Simulation summary

K3As2Te4 [C2/c, No. 15] by r2SCAN -> volumetric mass density 3.54 g cm⁻³, decomposition energy ΔEd (compound minus competing phases) 55 meV/atom, E_coh 2.59 eV atom⁻¹, density of states at the Fermi level 0.35 per eV per atom
Cd3Zn12VSe16 [R3m, No. 160] by r2SCAN (remark: the magnetic order is undecided) -> magnetic moment 0.09 Bohr magnetons per atom
AgZn3GaSe5 [P1, No. 1] by HSE06 -> computed band gap 2.01 eV
Fe5AlSi4 [P4/mmm, No. 123] by r2SCAN -> formation energy of the most stable exchange antisite pair -0.54 eV
Ba6In5N [R-3c, No. 167] by r2SCAN+rVV10 -> modulus of rigidity 15 GPa, Young's modulus 38 GPa
NbMnPd6 [P4/mmm] by r2SCAN -> modulus of rigidity 83 GPa, Young's modulus 215 GPa
RhZn8Si7Sb16 [I-4, No. 82] by PBEsol -> V/N 26.9 Å³ per atom
manganese titanate-I by r2SCAN+U, without spin-orbit coupling, over all directions -> conduction-band effective mass 4.54 m₀
CaY5In3 [P63/mcm, No. 193] by r2SCAN -> E_f -0.50 eV atom⁻¹
V4W3Al [Pmmm], (001) surface by r2SCAN -> adsorption energy of intact H2O (r²SCAN) -0.68 eV
Ti2WGa [P4/mmm, No. 123], (001) slab by r2SCAN (remark: on the Ti side of (001), nearest to Ti) -> r2SCAN activation energy for dissociation of adsorbed H2O 0.16 eV, TS energy for H2O bond scission calculated with the r2SCAN meta-GGA -0.638 eV
Al2MoO6 [P42/mnm] by PBE0 -> magnetic moment 0.00 Bohr magnetons per atom